Formula & Symmetry & Case & Functional & Remark & Result \\
\hline
monoclinic ZrO2 & P21/c & Ca on Zr's site next to N on O's site, charge +1, at a 3-fold site of O, C1 symmetry, atom: the defect's N, with 1 O, 2 Zr and 1 Ca as neighbours & DFT-r2SCAN & - & on-site force constant (stiffest axis, with all other atoms held) 58.1 eV/Å²; on-site force constant (middle axis, with all other atoms held) 7.27 eV/Å²; on-site force constant (softest axis, with all other atoms held) 6.05 eV/Å² \\
2H-tungsten disulfide & P6₃/mmc, #194 & N_S-Nb_W pair, 2H polytype, at the measured lattice, charge 0, Cs symmetry, atom: the defect's N, with 2 W and 1 Nb as neighbours & DFT-r2SCAN & - & on-site force constant (stiffest axis, with all other atoms held) 19.4 eV/Å²; on-site force constant (middle axis, with all other atoms held) 17.3 eV/Å²; on-site force constant (softest axis, with all other atoms held) 16.7 eV/Å² \\
beta-Ga2O3 & C2/m & N on O's site next to S on O's site, charge +3, at a 3-fold site of O, C1 symmetry, atom: the defect's N, with 1 S and 3 Ga as neighbours & DFT-r2SCAN & - & on-site force constant (stiffest axis, with all other atoms held) 30.8 eV/Å²; on-site force constant (middle axis, with all other atoms held) 18.8 eV/Å²; on-site force constant (softest axis, with all other atoms held) 10.5 eV/Å² \\
zincblende gallium arsenide & F4̄3m, #216 & Be_Ga-N_As pair, charge -1, C3v symmetry, atom: the defect's Be, with 1 N and 3 As as neighbours & DFT-r2SCAN & - & on-site force constant (stiffest axis, with all other atoms held) 6.29 eV/Å²; on-site force constant (middle axis, with all other atoms held) 4.66 eV/Å²; on-site force constant (softest axis, with all other atoms held) 4.66 eV/Å² \\
HfO2 & Pca21 & Y on Hf's site next to interstitial H, charge +1, C1 symmetry, atom: the defect's H, with 1 O and 2 Hf as neighbours & DFT-r2SCAN & - & on-site force constant (stiffest axis, with all other atoms held) 45.5 eV/Å²; on-site force constant (middle axis, with all other atoms held) 3.29 eV/Å²; on-site force constant (softest axis, with all other atoms held) 1.83 eV/Å²; harmonic zero-point energy with H less that with D 91 meV \\
B4 zinc oxide & - & N_O-V_Zn pair, charge -2, Cs symmetry, atom: the defect's N, with 3 Zn as neighbours & DFT-r2SCAN & - & on-site force constant (stiffest axis, with all other atoms held) 20.0 eV/Å²; on-site force constant (middle axis, with all other atoms held) 18.9 eV/Å²; on-site force constant (softest axis, with all other atoms held) 4.73 eV/Å² \\
hexagonal germanium dioxide & - & Hᵢ center, charge +1, C1 symmetry, atom: the defect's H, with 1 O as neighbours & DFT-r2SCAN & - & on-site force constant (stiffest axis, with all other atoms held) 37.1 eV/Å²; on-site force constant (middle axis, with all other atoms held) 5.32 eV/Å²; on-site force constant (softest axis, with all other atoms held) 1.64 eV/Å²; harmonic zero-point energy with H less that with D 89 meV \\
diamond-cubic Ge & Fd-3m & Bi on Ge's site next to C on Ge's site, at the measured lattice, charge +1, C3v symmetry, atom: the defect's C, with 3 Ge and 1 Bi as neighbours & DFT-r2SCAN & - & on-site force constant (stiffest axis, with all other atoms held) 11.6 eV/Å²; on-site force constant (middle axis, with all other atoms held) 11.6 eV/Å²; on-site force constant (softest axis, with all other atoms held) 9.18 eV/Å² \\
cubic boron nitride & - & N_B center, charge 0, C3v symmetry, atom: the defect's N, with 3 N as neighbours & DFT-r2SCAN & - & on-site force constant (stiffest axis, with all other atoms held) 49.5 eV/Å²; on-site force constant (middle axis, with all other atoms held) 48.7 eV/Å²; on-site force constant (softest axis, with all other atoms held) 13.6 eV/Å² \\
3C-silicon carbide & F4̄3m, #216 & Nᵢ center, 3C polytype, charge -1, C1 symmetry, atom: the defect's N, with 1 C and 2 Si as neighbours & DFT-r2SCAN & - & on-site force constant (stiffest axis, with all other atoms held) 70.2 eV/Å²; on-site force constant (middle axis, with all other atoms held) 19.1 eV/Å²; on-site force constant (softest axis, with all other atoms held) 3.36 eV/Å² \\
bixbyite indium oxide & Ia3̄, #206 & Ga_In-Si_In pair, charge +1, C1 symmetry, atom: the defect's Si, with 4 O as neighbours & DFT-r2SCAN & - & on-site force constant (stiffest axis, with all other atoms held) 34.7 eV/Å²; on-site force constant (middle axis, with all other atoms held) 32.4 eV/Å²; on-site force constant (softest axis, with all other atoms held) 28.1 eV/Å² \\
ZB indium phosphide & - & Be_In-Mg_In pair, charge 0, Cs symmetry, atom: the defect's Be, with 4 P as neighbours & DFT-r2SCAN & the defect has a further local mode, which wasn't calculated; further local modes may be missing & on-site force constant (stiffest axis, with all other atoms held) 9.05 eV/Å²; on-site force constant (middle axis, with all other atoms held) 8.17 eV/Å²; on-site force constant (softest axis, with all other atoms held) 3.24 eV/Å² \\
wurtzite aluminum nitride & - & B_Al-Nᵢ pair, charge -1, Cs symmetry, atom: the defect's B, with 4 N as neighbours & DFT-r2SCAN & - & on-site force constant (stiffest axis, with all other atoms held) 34.0 eV/Å²; on-site force constant (middle axis, with all other atoms held) 16.6 eV/Å²; on-site force constant (softest axis, with all other atoms held) 12.1 eV/Å² \\
rutile titanium dioxide & - & Ga_Ti-Hᵢ pair, charge 0, C1 symmetry, atom: the defect's H, with 1 O and 1 Ti as neighbours & DFT-r2SCAN & the perfect host has unstable modes in r2SCAN & on-site force constant (stiffest axis, with all other atoms held) 43.8 eV/Å²; on-site force constant (middle axis, with all other atoms held) 4.03 eV/Å²; on-site force constant (softest axis, with all other atoms held) 2.11 eV/Å²; harmonic zero-point energy with H less that with D 92 meV \\
2H-tungsten diselenide & P6₃/mmc, #194 & Cl_Se-V_W pair, 2H polytype, at the measured lattice, charge 0, C1 but nearly Cs symmetry, atom: the defect's Cl, with 2 W as neighbours & DFT-r2SCAN & the ground state's spin is unsure & on-site force constant (stiffest axis, with all other atoms held) 10.5 eV/Å²; on-site force constant (middle axis, with all other atoms held) 9.67 eV/Å²; on-site force constant (softest axis, with all other atoms held) 4.73 eV/Å² \\
wurtzite gallium nitride & P6₃mc, #186 & As_N-F_N pair, charge +2, Cs symmetry, atom: the defect's F, with 4 Ga as neighbours & DFT-r2SCAN & - & on-site force constant (stiffest axis, with all other atoms held) 5.21 eV/Å²; on-site force constant (middle axis, with all other atoms held) 3.70 eV/Å²; on-site force constant (softest axis, with all other atoms held) 2.83 eV/Å² \\
2H-molybdenum disulfide & - & O_S-Ti_Mo pair, 2H polytype, at the measured lattice, charge -2, Cs symmetry, atom: the defect's O, with 1 Ti and 2 Mo as neighbours & DFT-r2SCAN & - & on-site force constant (stiffest axis, with all other atoms held) 15.6 eV/Å²; on-site force constant (middle axis, with all other atoms held) 13.0 eV/Å²; on-site force constant (softest axis, with all other atoms held) 11.5 eV/Å² \\
hafnon (hafnium silicate) & - & F_O-Y_Hf pair, charge 0, Cs symmetry, atom: the defect's F, with 1 Si, 1 Y and 1 Hf as neighbours & DFT-r2SCAN & - & on-site force constant (stiffest axis, with all other atoms held) 29.6 eV/Å²; on-site force constant (middle axis, with all other atoms held) 6.14 eV/Å²; on-site force constant (softest axis, with all other atoms held) 3.14 eV/Å² \\
cubic CaF₂ (calcium fluoride) & Fm3̄m, #225 & O_F-Fᵢ pair, charge 0, C3v symmetry, atom: the defect's O, with 1 F and 4 Ca as neighbours & DFT-r2SCAN & the ground state's spin is unsure; the defect has a further local mode, which wasn't calculated & on-site force constant (stiffest axis, with all other atoms held) 26.5 eV/Å²; on-site force constant (middle axis, with all other atoms held) 5.00 eV/Å²; on-site force constant (softest axis, with all other atoms held) 4.97 eV/Å² \\
zincblende gallium phosphide & - & O_P-Si_Ga pair, charge 0, Cs symmetry, atom: the defect's O, with 1 Si and 1 Ga as neighbours & DFT-r2SCAN & - & on-site force constant (stiffest axis, with all other atoms held) 32.5 eV/Å²; on-site force constant (middle axis, with all other atoms held) 4.37 eV/Å²; on-site force constant (softest axis, with all other atoms held) 2.76 eV/Å² \\